Simulation summary

Hf₃Cr₂Sn₆ in Pmmn, No. 59 by GGA-PBE -> ΔEf -0.03 eV atom⁻¹